| Compound | Symmetry | System | Method | Result |
|---|---|---|---|---|
| ordered Hf₀.₅Ti₀.₅Si (010) | P2₁/m | 3.7 Å film | PBE | surface energy γ 1.89 J m-2 |
| Ga3As2Sb | Cc | - | PBEsol | minimum atomic pair distance r_min 2.455 Å |
| Au₂AgPd (112̄0) | P6̄m2 | 7.2 Å film | r2SCAN | calculated electronic band gap 0.00 eV |
| ordered Zr₀.₅Ti₀.₅SSe | P3m1 | point defect As_Se (next to 3 Ti), 12.5% As | LDA | calculated electronic gap between occupied and empty levels 0.000 eV |